Calculated properties

Calculations on monoclinic LaCF [C2/m] with HSE06 with spin-orbit coupling yield a spin–orbit lowering of the HSE06 gap E_g of 0.00 eV.